DFT results

formula, space group, theory, formation energy per atom [eV/atom]
VCa5N5, Pbcm, DFT-r2SCAN, -1.3
Pd12La2Si7, P-3, DFT-r2SCAN, -0.8
Cs2Cu2PaSe4, C2/m, r2SCAN+rVV10, -1.2
Zn6MnSc2, P-3m1, DFT-r2SCAN, -0.3
Hf2Ni9Te, P4/mmm, DFT-r2SCAN, -0.3
GaPt3V12, Pmmm, DFT-r2SCAN, -0.4
CoPO4, I-4, r2SCAN+U, -1.9
RhCo2Zr3, Cmmm, DFT-r2SCAN, -0.5
SrY2S3, Immm, DFT-r2SCAN, -2.3
CuAu3F9, C2221, DFT-r2SCAN, -1.2
AuPuAs2, P4/nmm, DFT-r2SCAN, -0.7
Rb4NaH5, R-3m, DFT-r2SCAN, -0.2
C22H40N4, P-1, r2SCAN+rVV10, -0.1
RbKGeBr4, I4mm, r2SCAN+rVV10, -1.4
Cu2Cs2Br5, C2/m, r2SCAN+rVV10, -1.1
ordered Sr0.75Ca0.25FeO3, Amm2, r2SCAN+U, -2.2
PuCuKSeS2, P21/m, r2SCAN+rVV10, -1.4
Ga6Ag2Mg, P21/c, DFT-r2SCAN, 0.1
BiCa, P4/mmm, r2SCAN+rVV10, -0.9
CsCuH2, R-3m, DFT-r2SCAN, -0.1
LiAg2F4, Fddd, DFT-r2SCAN, -1.8
CuMgScTe3, P21/m, r2SCAN+rVV10, -0.9
La8RhAg2, C2/m, DFT-r2SCAN, -0.2
Ru4PdAl5, P4/mmm, DFT-r2SCAN, -0.8